DFT results

Crystal  Case  Theory  Remark  Shortest cell edge in the pseudocubic setting [Å]  Second-longest pseudocubic lattice parameter [Å]  max(a$_{pc}$, b$_{pc}$, c$_{pc}$) [Å]
non-polar orthorhombic Hf$_{0.5}$Zr$_{0.5}$O$_{2}$ (space group Pbcn) doped with 3.12 cat.% Be and charge-balanced by oxygen vacancies on 1.56% of oxygen sites  fully relaxed, single Zr$_{16}$Hf$_{15}$BeO$_{63}$ SQS  r²SCAN  not checked against measurements  4.964  5.217  5.707
P21/c monoclinic phase of Hf$_{0.5}$Zr$_{0.5}$O$_{2}$ with Si dopants occupying 6.25% of cation sites  -1% biaxial strain relative to the polar phase's (001) plane, lowest-energy orientation for this phase, one Hf$_{15}$Zr$_{15}$Si$_{2}$O$_{64}$ SQS cell  LDA  not checked against measurements; the monoclinic phase is strongly distorted  4.929  5.174  5.319
non-polar orthorhombic (Pbcn) HfO2 with Ce on 6.25% of the cation sites, with the dopants filling adjacent cation planes in turn, normal to the polar phase's c axis  Hf$_{30}$Ce$_{2}$O$_{64}$ cell at its equilibrium lattice parameters  LDA  -  4.935  5.151  5.607
antipolar Pbca phase of Hf$_{0.5}$Zr$_{0.5}$O$_{2}$ with 9.38% Ce substitution on the cation sublattice  fully relaxed, single Zr$_{15}$Hf$_{14}$Ce$_{3}$O$_{64}$ SQS  LDA  -  5.014  5.061  5.216
HfO$_{2}$ in the tetragonal P42/nmc phase with 6.25% aluminum and 6.25% vanadium substitution on the cation sublattice  fully relaxed, single Hf$_{28}$Al$_{2}$V$_{2}$O$_{64}$ SQS  LDA  not checked against measurements; the tetragonal cell is distorted, and is tetragonal only on average  4.985  5.007  5.119
ZrO$_{2}$ with the monoclinic P21/c structure and dual cation substitution by Sc (6.25%) and Ta (6.25%)  fully relaxed, single Zr$_{28}$Sc$_{2}$Ta$_{2}$O$_{64}$ SQS  r2SCAN+rVV10  not checked against measurements  5.112  5.215  5.276
monoclinic (P21/c) ZrO2 with Zn on 3.12% of the cation sites and compensating vacancies on 1.56% of the O sites  clamped to the polar phase's (001) plane at -2% biaxial strain, in its own lowest orientation, one quasi-random Zr31ZnO63 cell  r²SCAN  not checked against measurements  4.968  5.174  5.399
monoclinic (P21/c) Hf0.5Zr0.5O2 with La on 3.12% of the cation sites, Gd on 3.12% of the cation sites and compensating vacancies on 1.56% of the O sites  stress-free, one quasi-random Hf15Zr15LaGdO63 cell  PBEsol  not checked against measurements  5.136  5.220  5.305
Lu/Nb co-doped orthorhombic Pbcn HfO$_{2}$ with 3.12% Lu and 3.12% Nb on the cation sites  fully relaxed, single Hf$_{30}$LuNbO$_{64}$ SQS  LDA  not checked against measurements  4.884  5.149  5.648
monoclinic (P21/c) ZrO2 with Y on 12.5% of the cation sites and compensating vacancies on 3.12% of the O sites, with the dopants filling adjacent cation planes in turn, normal to the polar phase's b axis  stress-free, Zr28Y4O62 cell  PBEsol  -  5.177  5.230  5.307
tetragonal (P42/nmc) HfO2 with Lu on 6.25% of the cation sites and compensating vacancies on 1.56% of the O sites  stress-free, one quasi-random Hf30Lu2O63 cell  r²SCAN  not checked against measurements; the tetragonal cell has distorted in this method  5.075  5.096  5.181
P42/nmc-phase ZrO$_{2}$ whose cation sites are 6.25% Yb and whose O sites are 1.56% vacant, the vacancies compensating the dopant  fully relaxed, single Zr$_{30}$Yb$_{2}$O$_{63}$ SQS  LDA  not checked against measurements  5.041  5.047  5.093